DFT results

| formula | symmetry | theory | result |
|---|---|---|---|
| Rb2ZnBr4 (rubidium zinc bromide) | Pnma, #62 | r2SCAN+rVV10 | field gradient Vzz (Zn) 0.76 ×10²¹ V/m²; field gradient's asymmetry (Zn) 0.85; quadrupole coupling size (Zn) 2.26 MHz; highest NQR line (Zn) 0.612 MHz |
| BaMo2F8 (barium molybdenum fluoride) | Immm, #71 | r2SCAN+U shifted to the HSE06 gap | onset of direct absorption at 1 per μm 4.63 eV; calculated onset above band gap 0.41 eV; onset of direct absorption at 10 per μm 5.14 eV; direct absorption at 589 nm 0.00 per μm; efficiency of an ideal solar cell 0.5 μm thick by direct absorption 0.0 % |